{"compound": "SmFe2B6", "space_group": "Immm", "method": "r2SCAN meta-GGA", "ΔH_f [eV atom⁻¹]": -0.4}
{"compound": "2H-copper scandium oxide", "method": "r2SCAN+U+rVV10", "bulk modulus B [GPa]": 151}
{"compound": "C40 tantalum disilicide", "space_group": "P6_422", "system": "(0001) slab", "method": "the study of adsorption in HSE06+D4 (starting from r2SCAN's structures)", "hydrogen adsorption energy E_ads at the HSE06-D4 level [eV]": -0.503}
{"compound": "double perovskite La2MgZrO6", "method": "HSE06 hybrid DFT", "calculated bandgap [eV]": 6.0}
{"compound": "trigonal Ba8PtTi7O24", "space_group": "P3m1", "system": "nonmagnetic calculation", "method": "r2SCAN meta-GGA", "volumetric mass density [g/cm³]": 6.26, "E_coh [eV atom⁻¹]": 6.28}
{"compound": "rhombohedral TlTmS2", "space_group": "R-3m", "system": "neutral thallium vacancy defect", "method": "r2SCAN+rVV10", "remark": "4f moments left out", "ΔM_tot per vacancy [Bohr magnetons]": 0.00}
{"compound": "hexagonal YPt2B", "space_group": "P6_222", "system": "(21-30) slab", "method": "r2SCAN meta-GGA", "surface energy [J m-2]": 1.8}
{"compound": "rhombohedral Hf4BN2", "space_group": "R-3m", "system": "(0001) slab", "method": "r2SCAN meta-GGA", "ΔE_ads of undissociated CO at the r²SCAN level [eV]": -3.64}
{"compound": "brucite magnesium hydroxide", "method": "HSE06+D3", "ΔH_f [eV atom⁻¹]": -1.8, "experiment": "formation enthalpy = -924.2 kJ/mol (298 K, crystalline)"}
{"compound": "orthorhombic LaNiCd", "space_group": "Cmcm", "method": "r2SCAN meta-GGA", "volumetric mass density [g/cm³]": 7.63, "E_hull (compound itself excluded from the hull) [meV per atom]": 19, "E_coh [eV atom⁻¹]": 3.55, "DOS at E_F [per eV per atom]": 0.63}
{"compound": "Hf3ZrN2", "space_group": "C2/m", "system": "dilute Nb solute", "method": "r2SCAN meta-GGA", "solution enthalpy ΔH_sol of niobium [eV]": 0.37, "ΔH_sol(Nb) at saturation [eV]": 0.37, "relaxation volume of the Nb solute [Å^3]": -4.6}
{"compound": "monoclinic Ba2Ca2(PO4)2(SeO3)", "space_group": "P2_1/c", "system": "site: Ba2", "method": "an estimate of Ce³⁺'s light (r2SCAN+U ΔSCF and a learned potential's force constants, scaled to measurement)", "remark": "in a strongly distorted host", "estimated Ce³⁺ 5d→4f emission energy [eV]": 3.63}
{"compound": "hexagonal KCuTe", "space_group": "P6_3/mmc", "method": "an optimally tuned hybrid (PBE-based, with a spin-orbit correction)", "min. direct gap minus E_g (optimally tuned hybrid DFT) [eV]": 0.00}
{"compound": "Mn3Fe9Rh", "space_group": "P1", "system": "(013) surface", "method": "r2SCAN meta-GGA", "surface energy [J m-2]": 2.2}
{"compound": "rhombohedral aluminum carbide", "space_group": "R-3m", "method": "HSE06 with spin-orbit coupling where it matters, at 300 K", "electron density-of-states effective mass (HSE06) [mₑ]": 0.92}
{"compound": "spinel cobalt chromite", "space_group": "Fd-3m", "system": "(310) slab", "method": "r2SCAN+U", "remark": "may be polar", "surface energy [J m-2]": 2.0}